polar orthorhombic (Pca21) Hf0.5Zr0.5O2 with Sn on 18.8% of the cation sites, stress-free, one quasi-random Hf13Zr13Sn6O64 cell, uniform polarization reversal through the tetragonal structure by HSE06 on r2SCAN+rVV10 geometries (remark: not checked against measurements) → activation barrier for ferroelectric switching 46.8 meV per formula unit
aqueous cleavage of the Ge-O bond of Ge(GeH3)3-OH (a cluster model of germanium) by H2O2 (keeping its O-O bond), associative attack at 1 molar etchant, with 3 more water molecules included explicitly by ωB97M-V/C-PCM//B3LYP-D4 (remark: this method missed its lab check; the change with temperature is unreliable) → lg(k/s⁻¹) per bond from Eyring theory at 80 °C and c(etchant) = 1 mol/L -5.6
CoSi (space group #198), Si self-interstitial, lowest-energy non-dumbbell interstitial found, in an open site by r2SCAN + dilute-defect thermodynamics with r2SCAN vibrations (remark: not checked against measurements; the vibrations' electronic state is unsure) → log10 of the equilibrium defect site fraction (per lattice site) at 400 °C, on-stoichiometry -48.0, log10 of the equilibrium defect concentration per lattice site at 400 °C with 0.2 at.% excess Co -50.7, log10 of the equilibrium defect concentration per lattice site at 400 °C with 0.2 at.% excess Si -42.8
NO adsorbed on Al/Rh-terminated RhAl(110) by RPBE//rev-vdW-DF2 (remark: the same calculation in rev-vdW-DF2 missed its lab check) → binding energy to the surface (negative if bound) -1.14 eV, formation energy relative to NH₃(g), H₂O(g) and H₂(g) 2.95 eV
amorphous Al₂O₃ surface bearing 7.2 OH groups per nm², reaction O-H* + Ru(EtCp)(dmpd) → O-Ru(EtCp)* + Hdmpd (Ru(EtCp)(dmpd) = (2,4-dimethylpentadienyl)(ethylcyclopentadienyl)ruthenium), at a gas pressure of 10 Pa, in a 1.11 nm² simulation cell by transition-state theory on HSE06-D3(BJ)//r2SCAN+rVV10 (remark: r2SCAN+rVV10 missed its lab check on sticking probabilities; crowded by its periodic images; one patch of a glass that a learned potential made; the slab has a lower form) → E_a(from adsorbed state, 250 °C) in the Arrhenius rate law 1.42 eV, log k (base 10, k in s⁻¹) for the surface reaction from the adsorbed state at 250 °C -2.1, common logarithm of the rate coefficient for the reverse process (per second) at 250 °C 9.7, log10 of the fraction of impinging molecules that react at 250 °C -8.3
the fourth transition state in the aqueous cleavage of the Si-Sn bond of Si(OH)3-SnH3 (a cluster model of SiGeSn) by water, 3 further explicit waters, in pure water, associative path; at this point: Si-O breaks and H transfer by ωB97M-V/SMD//B3LYP-D4 → IAO charge on the central Si atom 1.92 e, q_IAO(leaving Sn) -0.04 e
MIM structure with a monoclinic HfO₂(010) dielectric, TiN(001) electrodes and 3.7 × 10¹⁴ cm⁻² of excess O, mean line of the regular N atoms inside the electrode in a stack by PBEsol ΔSCF on r2SCAN geometries (remark: one small model of the interface) → N 1s binding energy relative to the Fermi level, calibrated to one measured line 397.37 eV
vapor-phase elimination of atomic I from GeBr₂I to give GeBr₂ by B2GP-PLYP-D3(BJ)//ωB97X-D3(BJ) (remark: not checked against measurements) → bond dissociation energy at 0 K 0.94 eV
tetragonal P4mm BaTiO₃(001) slab between two Ru-terminated RuAl(001) contacts held at the same potential, 17 cation layers, BaO-terminated, CsCl-type RuAl strained to match the film, abrupt interfaces, single domain, layers numbered from the interface the polarization points away from by r2SCAN+rVV10 (remark: not checked against measurements; the electrode is strained by up to 5.9%) → average atoms-in-molecules (AIM) charge per cation in cation layer 1 1.44 e, average atoms-in-molecules (AIM) charge per cation in cation layer 2 2.27 e, average atoms-in-molecules (AIM) charge per cation in cation layer 3 1.56 e, average atoms-in-molecules (AIM) charge per cation in cation layer 4 2.29 e, average atoms-in-molecules (AIM) charge per cation in cation layer 5 1.56 e, average atoms-in-molecules (AIM) charge per cation in cation layer 6 2.29 e
amorphous In-Ga-Zn oxide (In:Ga:Zn = 3:1:1), O atom (bonded to 2 In and 1 Ga; 2.85 Å from the defect) at interstitial H (charge +1; as a hydroxyl; nearest metals In at 2.5 Å, Zn at 2.6 Å, In at 2.8 Å, In at 2.8 Å and Zn at 2.8 Å) by r2SCAN (remark: such values missed their lab check; a learned potential made the glass; includes a lasting rearrangement of the glass) → C_Q(¹⁷O) 2.68 MHz, η_Q 0.20
amorphous phase of In-Ga-Zn-O with 2:2:1 cation stoichiometry, In atom (bonded to 5 O; 3.66 Å from the defect) at interstitial H (charge +1; as a hydroxyl; nearest metals Zn at 2.3 Å, Zn at 2.5 Å, In at 2.7 Å, Ga at 2.9 Å and Ga at 3.0 Å) by r2SCAN (remark: not checked against measurements; a learned potential made the glass; includes a lasting rearrangement of the glass; without the cell's charged background, about 0.2 eV higher per unit of positive charge; with the core hole its sign may differ) → initial-state contribution to the In 1s binding energy shift from the average over In atoms in the defect-free film 0.09 eV, defect-induced initial-state shift in the In 1s binding energy of the same atom 0.30 eV
Ni₂Al₃ (space group #164), Ni antisite on the Al site, mult. 1, site sym. -3m. by r2SCAN + dilute-defect thermodynamics (remark: not checked against measurements) → Arrhenius formation energy at 300 °C at exact stoichiometry 2.89 eV, E_f^eff (300 °C, 0.2 at.% excess Al) 3.46 eV, E_f^eff (300 °C, 0.2 at.% excess Ni) 1.95 eV